First-principles data

a (110)-oriented Rb2HgH4 surface (Cmcm, orthorhombic) was studied in r2SCAN, where its surface formation energy equals 0.20 J/m².
sulvanite Cu3NbS4 (P-43m) (start: r²SCAN, carriers: holes) was studied in G0W0@r²SCAN, with spin-orbit coupling where it matters, at 300 K, where its G0W0 hole density-of-states effective mass equals 1.26 m0.
Within r2SCAN, Na26ScNb7O32 (P1, triclinic) (element: Na) is found to have a binding energy of the most easily removed Na atom of 1.26 eV, a deinsertion voltage for the most easily removed sodium atom of 1.26 V, an effective volume of the most weakly bound Na atom of 10.8 Å^3, a change in total magnetic moment of the cell on removing one Na atom of 1 μ_B and a V_onset for Na extraction of 1.26 V.
Within r²SCAN+rVV10, a (100)-oriented AlV2O6F·2H2O surface (C2/m, monoclinic) is found to have an IP of 7.39 eV.
Within r2SCAN, VMo7PdAu3 (P42mc, tetragonal) is found to have a ΔHf of 0.15 eV atom⁻¹.
Li2Y2Zr5N8 (P-3m1, trigonal) was studied in r2SCAN, where its bulk modulus equals 192 GPa.
MgSc8(SH)6Se2S8 (C2, monoclinic) was studied in r2SCAN, where its cell volume per atom equals 20.3 A^3/atom.
Within r²SCAN+rVV10, CsAlWSi2N5 (P3m1, trigonal) is found to have a bulk modulus of 37 GPa.
Within r²SCAN+rVV10, Li2VF6 (C2/m, monoclinic) (remark: the magnetic order is undecided) is found to have a total magnetic moment per atom of 0.11 μB per atom.
Within r2SCAN, LaScGe (P4/nmm) is found to have a ΔHf of -0.82 eV atom⁻¹.
cadmium hydroxychloride (P-3m1, trigonal) was studied in r²SCAN+rVV10, where its bulk modulus equals 34 GPa.
Within r2SCAN, Na2CdSiSe4 (Pmn21, orthorhombic) is found to have a ΔHf of -0.91 eV atom⁻¹.
Rb4Y2CdHfO8 (Cmce) was studied in G0W0@r²SCAN, where its bandgap calculated with G0W0 equals 4.99 eV.
Within r2SCAN, YBi3O6 (Fmm2, orthorhombic) is found to have a theoretical lowest direct bandgap of 2.67 eV.
Within r2SCAN, Fe5AlB4 (Pmmm, orthorhombic) is found to have a theoretical band-gap energy of 0.00 eV.
Within r²SCAN+U, CrTi23O48 (Cm, monoclinic) is found to have a mass density of 3.72 g/cm^3 and a decomposition energy ΔEd (compound minus competing phases) of 17 meV per atom.
La5RuGe3 (P63/mcm) was studied in r2SCAN, where its mass density equals 6.54 g/cm^3, its decomposition energy ΔEd (compound minus competing phases) equals 152 meV per atom, its cohesive energy (E_coh) equals 4.85 eV atom⁻¹ and its D(EF) equals 0.57 per eV per atom.
Within r2SCAN, a (211)-oriented SrLaAlGeO6 surface (F-43m, cubic) (remark: may be polar) is found to have a surface formation energy of 2.43 J/m².
Within r2SCAN, the (110) surface of HfTaP2 (Pmmn) is found to have a surface formation energy of 1.59 J/m².
Li3GdN2 (Ia-3, cubic) was studied in r²SCAN+rVV10, where its theoretical band-gap energy equals 2.48 eV.
Ti25Pd27Sn26 (R3, rhombohedral) was studied in r2SCAN, where its G equals 48 GPa and its Young's modulus equals 128 GPa.
Within r2SCAN, Ag32SbO16N15S8 (P1) is found to have a bulk modulus of 60 GPa.
CuAlSiTe4 (I-4, tetragonal) (carriers: holes) was studied in HSE06, where its smallest principal hole effective mass (HSE06) equals 0.47 m0, its mh* in the heaviest direction (HSE06) equals 0.60 m0, its assured HSE06 hole DOS effective mass equals 0.48 m0, its valence band complexity factor Nv*K* from HSE06 equals 0.9, its assured hole Fermi surface complexity factor (HSE06) equals 0.9 and its smallest HSE06-calculated vertical energy distance from the hole band to the next band near the VB edge equals 0.05 eV.
Within r2SCAN, Ta2NbAu4 (I4/mmm, tetragonal) is found to have a cell volume per atom of 17.6 A^3/atom.